DFT results

- pristine (100) surface of TiN, reaction [C4H10N]* + Ru(tmm)(CO)3 → [C4H10N]Ru(tmm)(CO)2* + CO (Ru(tmm)(CO)3 = tricarbonyl(trimethylenemethane)ruthenium) at a full inhibitor layer of butylamine (bound by BuNH2 → C4H10N* + ½ H2; 5.6 per nm²), less one molecule per cell,, cell footprint 1.78 nm², gas pressure set to 10 Pa: transition-state theory on r2SCAN+rVV10 (remark: not checked against measurements; a higher saddle may lie on the way; a spectator ligand has slipped on or left its metal; an unconfirmed saddle; its electronic state is in doubt; with estimated vibrations) Arrhenius activation energy of the reaction from the adsorbed state (250 °C) 2.30 eV, log10 of the prefactor of the reaction from the adsorbed state in s⁻¹ (250 °C) 11.0, log10 of the rate constant of the reaction from the adsorbed state in s⁻¹ (250 °C) -11.2
- amorphous AlF$_{3}$, reaction Al* + 3 F* + 3 SiCl4(g) → Al vacancy + AlCl3(g) + 3 SiFCl3(g) at a top Al atom (originally bonded to 5 F), simulation cell with a 1.39 nm² cross-section parallel to the surface: RPBE//r2SCAN+rVV10 (remark: r2SCAN+rVV10 missed its lab check on which materials etch; one site of one small amorphous model) overall reaction energy per atom removed 1.66 eV
- bond-switching model of amorphous SiO$_{2}$ at normal density, one He atom, at the TS, bottleneck of one cell, ring = 9 Si + 9 O, d(bottleneck center–nearest atom) = 2.1 Å in the unperturbed host, guest–host d$_{min}$ = 2.32 Å for He···O: r2SCAN+rVV10 (remark: the glass is a bond-switching model) Bader charge of He -0.02 e, largest displacement of an atom of the glass 0.22 Å, strain energy of the glass 0.07 eV
- intermetallic LiAl (Fd$\bar{3}$m, no. 227), hop of a host Li atom into an adjacent Li vacancy, 2.75 Å hop along (-0.25, 0.25, 0.25) in fractional coordinates: RPBE (remark: not checked against measurements) energy barrier 0.10 eV
- non-crystalline In–Ga–Zn oxide with [In]:[Ga]:[Zn] = 1:3:6, O atom (bonded to 1 In, 1 Ga and 2 Zn; 2.26 Å from the defect) at an O vacancy (charge 0; the missing O was bonded to 1 Ga and 3 Zn; nearest metals Zn at 2.1 Å, Zn at 2.1 Å, Zn at 2.5 Å, Ga at 2.6 Å and Ga at 3.1 Å): LAK on r2SCAN geometries (remark: such values missed their lab check; a learned potential made the glass; the sign means little, as η is near 1) quadrupole coupling C_Q of ¹⁷O 0.50 MHz
- intermediate of the gas-phase oxidative addition Rh(EtCp) + H2 → RhH2(EtCp), triplet state, old and new bonds both present: PW6B95-D3(BJ)//ωB97X-D3(BJ) (remark: not checked against measurements) enthalpy at 298 K relative to the separated reactants -68.8 kJ/mol
- hydroxylated hexagonal La2O3(0001), with 10.0 OH per nm², surface O atom (bonded to H and 2 La, and to Mo of the adsorbate; donating an H bond to O; 0.3 Å below the adsorbate-free surface's top heavy atom) beside the adsorbed product of the step O-H* + MoO2Cl2 → O-MoO2Cl* + HCl, coverage 0.83 per nm²: r2SCAN ΔSCF on r2SCAN+rVV10 geometries (remark: its lab check passed, but had no case like this; one of several forms of this termination; the surface is metastable, as it has a lower form; the product may have lower forms; a little less sure, as it converged slowly) core-level O 1s binding energy (from the vacuum level of the adsorbate-free surface, calibrated to one measured line) 535.28 eV
- m-HfO$_{2}$, oxygen–hafnium divacancy (V$_{\mathrm{O}}$–V$_{\mathrm{Hf}}$), charge -3, spin 1/2, on the O site with 3 Hf at a mean 2.08 Å, about C1 symmetry, nucleus: O with 4 Hf at 2.12 to 2.26 Å, 4.88 Å from the atom with the most spin: r2SCAN on HSE06 geometries net spin on the atom (in its Voronoi cell) 0.010 electrons
- the reaction CHCO* → CHC* + O* on Rh(111) precovered with 6.0 CH3C per nm², 1.01 nm² cell: rev-vdW-DF2 C-O distance in the transition state (breaking bond) 1.90 Å, magnitude of the transition state's imaginary frequency (rigid slab) 470 cm-1, net Bader charge on the adsorbate in the transition state -1.01 e, zero-point correction to the forward barrier -0.08 eV
- InGaZnO$_{4}$ (amorphous, low density, 4.75 g/cm³), Ga atom (bonded to 4 O at 1.81 to 1.90 Å), undefected host, quenched structure no. 7: LAK on r2SCAN geometries (remark: such values missed their lab check; a learned potential made the glass) quadrupole coupling C_Q of ⁷¹Ga 26.6 MHz
- amorphous In-Ga oxide (In:Ga = 1:5), O atom (bonded to 2 In and 2 Ga; 2.69 Å from the defect) at an O vacancy (charge 0; the missing O was bonded to 1 In and 3 Ga; nearest metals Ga at 1.3 Å, In at 2.2 Å, Ga at 2.4 Å, Ga at 3.0 Å and In at 3.5 Å): LAK on r2SCAN geometries (remark: such values missed their lab check; a learned potential made the glass) quadrupole coupling C_Q of ¹⁷O -3.41 MHz
- H$_{3}$PO$_{4}$-facilitated water attack on cluster-modeled SiGe (SiH$_{2}$(GeH$_{3}$)-GeH$_{3}$) with Si-Ge bond rupture in an aqueous medium, 3 additional explicit water molecules, 1 M etchant, direct pathway without adduct formation: r2SCAN-D4/SMD//B3LYP-D4 (remark: this method missed its lab check; ωB97M-V's barriers for Ge and SiGe are far above those from measured etch rates) Gibbs energy barrier at 25 °C (largest rise from the reactants or any minimum reached first) 131.1 kJ/mol, log10 of the Eyring rate per bond in s⁻¹ (25 °C, 1 mol/L of etchant) -10.2
- the gas-phase dissociation CHF2CF2CHF2⁺ → CHF2CF2CF2⁺ + H, parent molecule: 1,1,2,2,3,3-hexafluoropropane: ωB97M-V//ωB97X-D3(BJ) (remark: not checked against measurements) dissociation energy at 0 K 1.68 eV
- the reaction CHCHCC* → CHCHC* + C* on Al-terminated Al3Ti(110): optB88-vdW//rev-vdW-DF2 (remark: the same calculation in rev-vdW-DF2 missed its lab check) activation barrier from the adsorbed reactant 1.29 eV
- H-passivated Si(110) with a single H bonded to every outermost Si atom, reaction Si-H* + SnCl4 → Si-Cl* + SnHCl3, cell footprint 1.25 nm², gas pressure set to 10 Pa: transition-state theory on optB88-vdW//r2SCAN+rVV10 (remark: r2SCAN+rVV10 missed its lab check on sticking probabilities) log10 of the net rate per site in s⁻¹, ignoring competing reactions (150 °C) -9.9, log10 of the net rate per site in s⁻¹, ignoring competing reactions (250 °C) -8.0, log10 of the net rate per site in s⁻¹, ignoring competing reactions (350 °C) -6.7, log10 of the net rate per site in s⁻¹, ignoring competing reactions (450 °C) -5.7
- H-passivated Si(001)-2×1, reaction SiH3CH3(g) + H* → SiH2CH3* + H2(g) (exchange with a surface group; the two bonds swap partners) at a surface Ge atom next to Si, calculated in a cell of 2.36 square nanometers: transition-state theory on HSE06-D3(BJ)//r2SCAN+rVV10 (remark: not checked against measurements) log10 of the rate constant of crossing the barrier in s⁻¹ (from the adsorbed state, 800 °C) 3.6
- gaseous SiO, name: silicon monoxide: CCSD(T)//ωB97X-D3(BJ) (remark: not checked against measurements; more diffuse functions might bind the anion more) adiabatic electron affinity 0.08 eV, anion vertical detachment energy 0.10 eV
- In-Zn-O in the amorphous phase (In:Zn at. ratio 1:5), Zn atom (bonded to 5 O at 1.96 to 2.39 Å), undefected host, quenched structure no. 2: r2SCAN with semicore states (remark: such values missed their lab check; a learned potential made the glass; the sign means little, as η is near 1) quadrupole coupling C_Q of ⁶⁷Zn -14.6 MHz
- Ti2N (P42/mnm), H trapped at a vacancy of Ti, H next to 3 Ti and 1 N, including the vacancy's formation, H taken from H2 gas, removed Ti referred to the pure element: RPBE on rescaled r2SCAN geometries (remark: not checked against measurements) solution energy (without zero-point energy) 2.83 eV, solution energy (with zero-point energy from r2SCAN) 2.87 eV
- wurtzite Al$_{0.67}$Sc$_{0.33}$N(0001) film sandwiched between two Pt(111) electrodes under short-circuit boundary conditions, 8 cation planes thick, ordered alloy with zigzag chains of the rarer cation, fcc Pt strained to fit the film, abrupt single-domain model, at the interface that the polarization points away from: r2SCAN+rVV10 (remark: not checked against measurements) distance from the film's outermost cations to the electrode's first plane 2.58 Å, buckling of the electrode's first plane 0.40 Å, Bader charge of the nearer half of the electrode 0.66 e/nm², mean Bader charge of the film's outermost N -1.82 e, greatest height of the film's N beyond its outermost cations 0.51 Å
- CH$_{3}$C(CH$_{2}$)OH* on Ir(211): rev-vdW-DF2 shortest bond from adsorbate C to surface Ir 2.14 Å, shortest bond from adsorbate O to surface Ir 2.26 Å, longest C-C bond length within the adsorbate 1.50 Å, C-O bond length within the adsorbate 1.45 Å
- MgAl2O4 spinel (Fd-3m), In on Al's site: DD-RSH-CAM (remark: the host's gap may be too wide) transition level above valence band (0/-2) 8.29 eV, transition level below conduction band (0/-2) 0.94 eV
- isolated slab with 3 metal-atom layers built from bulk non-polar Pbcn Hf$_{0.5}$Zr$_{0.5}$O$_{2}$ in the (101) orientation, indices defined for lattice constants 4.9, 5.7, 5.2 Å, hafnium and zirconium occupying alternate planes, nothing adsorbed: LDA on r2SCAN+rVV10 geometries (remark: not checked against measurements; the film left that phase as it relaxed, and what it became depends on the search) excess energy per surface area (mean of both faces, relative to the crystal) 1.417 J/m², energy relative to the bulk monoclinic (P21/c) phase 1400.6 meV per cation, magnitude of the difference between its faces' vacuum levels 0.06 eV
- Ga-Zn-O in the amorphous phase (Ga:Zn at. ratio 1:2), O atom (bonded to 1 Ga and 2 Zn; to 2 Ga and 2 Zn without the defect; 2.99 Å from the defect) at interstitial H (charge -1; as H on metal; nearest metals Zn at 1.6 Å, Zn at 1.6 Å, Zn at 2.6 Å, Zn at 2.8 Å and Zn at 3.5 Å): r²SCAN (remark: such values missed their lab check; a learned potential made the glass; usually not the lowest form at this charge; includes a lasting rearrangement of the glass; the sign means little, as η is near 1) quadrupole coupling C_Q of ¹⁷O 1.93 MHz, field-gradient asymmetry η 0.96
- gaseous AlMe3(PH3), name: trimethyl(phosphine)aluminium: r2SCAN-D4//ωB97X-D3(BJ) (remark: not checked against measurements; the ion is at best metastable; a dipole-bound anion wouldn't show in this basis) adiabatic electron affinity 0.04 eV
- InGaZnO4 (R3m) with W on 11.1% of the Zn sites (1.4×10²¹ cm⁻³), crystal with Ga and Zn in separate layers, periodic array of neutral dopants, at the undoped r2SCAN lattice, site symmetry m, no spin-orbit coupling: r²SCAN (remark: not checked against measurements) shift on doping of the lowest level into which the valence band edge splits (majority spin) -0.213 eV, spectral weight of the lowest level into which the valence band edge splits (majority spin) 60 %, shift on doping of the second-lowest level into which the valence band edge splits (majority spin) 4.489 eV, spectral weight of the second-lowest level into which the valence band edge splits (majority spin) 12 %
- gas-phase reaction Al(CH3CH(CH2)CH3)2Cp → Al(CH3CH(CH2)CH3)(CH3CHCH2)Cp + CH3: r2SCAN-D4//PBE0-D3(BJ) (remark: not checked against measurements) reaction enthalpy at 298 K 292.0 kJ/mol
- tetragonal YC$_{2}$: PBEsol + Boltzmann transport with electron-phonon scattering (remark: the same calculation in r2SCAN missed its lab check on Hall coefficients for a constant mean free path) ordinary weak-field Hall coefficient at 295 K (negative if electron-like) (field along a) -2.27 ×10⁻¹⁰ m³/C, ordinary weak-field Hall coefficient at 295 K (negative if electron-like) (field along c) -2.01 ×10⁻¹⁰ m³/C, ordinary weak-field Hall coefficient at 295 K (negative if electron-like) (averaged over directions) -2.18 ×10⁻¹⁰ m³/C, phonon-limited Hall mobility at 295 K (from the means over directions) 18 cm²/(V s)
- amorphous GeS2, reaction Ge-S + HF → Ge-F + H-S of one molecule with one Ge-S bond, at one 2.25 Å bond picked for a low transition state, with the attacked Ge bonded to 4 S, and the leaving S to 2 Ge at an angle of 104° to the bond: r2SCAN+rVV10 (remark: not checked against measurements; a learned potential made the glass; other bonds change too; includes a lasting rearrangement of the glass) energy of the molecule beside the bond before it reacts (relative to the free gas and the empty glass) -0.18 eV
- Cu$_{2}$O(100) surface bearing 5.6 bridging OH groups per nm², representing the native oxide of copper, reaction Ru(PhEt)(Et-chd) → Ru(PhEt)* + Et-chd (Ru(PhEt)(Et-chd) = (1-ethyl-1,4-cyclohexadiene)(ethylbenzene)ruthenium), cell footprint 1.43 nm², gas pressure set to 10 Pa: transition-state theory on rev-vdW-DF2//r2SCAN+rVV10 (remark: this method missed its lab check on sticking probabilities; a higher saddle may lie on the way; a lower path may exist; with estimated vibrations) log10 of the reaction probability per collision (250 °C) -22.6
- gas-phase dissociation disilazane → SiH3NH + SiH3: B2GP-PLYP-D3(BJ)//ωB97X-D3(BJ) (remark: not checked against measurements) bond dissociation energy at 0 K 4.63 eV
- BPSG with an atomic ratio B:P:Si = 3:2:14 (modeled as Si$_{28}$B$_{6}$P$_{4}$O$_{75}$), reaction Si-O + HF → Si-F + H-O of one molecule with one Si-O bond, one typical bond, r = 1.62 Å, θ(Si–O–Si) = 143°, nearest neighbors of attacked Si: 4 O, of leaving O: 2 Si: transition-state theory on r2SCAN+rVV10 (remark: not checked against measurements; the glass is a bond-switching model; may be several orders of magnitude too high; the highest of 2 saddles; no tunnelling or back reaction) log10 of the rate constant in s⁻¹ (once the molecule is beside the bond, 25 °C) -8.2, log10 of the rate per bond in s⁻¹ (in equilibrium with the gas at 1 bar, 25 °C) -10.6